Q: What does DFT-PBEsol give for CuV2O6 [P-1]?
A: The lowest optical phonon at the zone centre (negative if imaginary) is 99.45 cm⁻¹.

Q: What does DFT (r2SCAN) give for PbSnGe3Si3 [#6] ((001) biaxial strain, ε = +0.8%)?
A: The lowest optical phonon at the zone centre (negative if imaginary) is 43.86 cm⁻¹.

Q: What does rVV10 give for Pt2SnHfSe8 [#10] (uniaxial [100] strain of +1.2%)?
A: The lowest optical phonon at the zone centre (negative if imaginary) is -58.24 cm⁻¹.

Q: What does SevenNet-0 (machine-learned potential) give for L12 AlCu3 [Pm-3m]?
A: The lowest optical phonon at the zone centre (negative if imaginary) is 129.2 cm⁻¹.

Q: What does DFT-PBEsol give for ordered Cd0.5Hg0.5Se0.75Te0.25 [#156]?
A: The lowest optical phonon at the zone centre (negative if imaginary) is 19.34 cm⁻¹.

Q: What does DFT-PBEsol give for ordered Ga0.75Al0.25N [#160] (uniaxial [11-20] strain of -1.6%)?
A: The lowest optical phonon at the zone centre (negative if imaginary) is 100.9 cm⁻¹.

Task: estimate the BLYP result for IrLaCaSr2 [#123].
Answer: lowest optical phonon at the zone centre (negative if imaginary) 50.63 cm⁻¹

Q: What does hybrid DFT (HSE06) give for ordered Cd0.25Zn0.75S0.75Se0.25 [#160] (+1.5% shear deformation between [0001] and [11-20])?
A: The lowest optical phonon at the zone centre (negative if imaginary) is 43.42 cm⁻¹.

Task: estimate the MACE-MPA-0+D3(BJ) (machine-learned potential) result for vanadium pentafluoride [#9] (pressurized to 1 GPa) (remark: doubtful: it relaxed to a cell whose proportions differ from the given one's by over 8%).
Answer: lowest optical phonon at the zone centre (negative if imaginary) -38.75 cm⁻¹

Task: estimate the DFT-PBEsol result for ordered PbS0.5Te0.5 [#166].
Answer: lowest optical phonon at the zone centre (negative if imaginary) 47.92 cm⁻¹, mean lattice thermal conductivity at 300 K 1.347 W/(m K), lattice thermal conductivity across the c axis at 300 K 1.249 W/(m K), lattice thermal conductivity along the c axis at 300 K 1.542 W/(m K) and mean lattice thermal conductivity at 300 K with a single isotope of each element 1.349 W/(m K)

Task: estimate the PET-OMAD-S (machine-learned potential) result for SnPb4STe4 [#166] ((10-10) biaxial strain, ε = -1%).
Answer: lowest optical phonon at the zone centre (negative if imaginary) 30.52 cm⁻¹

Q: What does DFT-PBEsol give for In2BaO4 [#227] (pressurized to 4.5 GPa)?
A: The lowest optical phonon at the zone centre (negative if imaginary) is 91.06 cm⁻¹, the mean electronic relative permittivity is 4.383, the long-wavelength refractive index (mean over directions) is 2.093 and the birefringence (extraordinary less ordinary index) is 0.000.